formula, case, theory, remark, average ICOHP of the Cl-Ge bonds for added Cl coordinated to 1 Ge [eV], "ICOBI bond index of the Cl–Ge bonds, averaged over added Cl with Ge coordination number 1"
Ge(100)-(2×1):H (one H on each dimer atom) after adsorbing 3.1 HCl per nm², 1.28 nm² cell, r2SCAN+rVV10, "a rebuilt layer, which a real surface needn't reach; from a provisional projection", -6.19, 0.86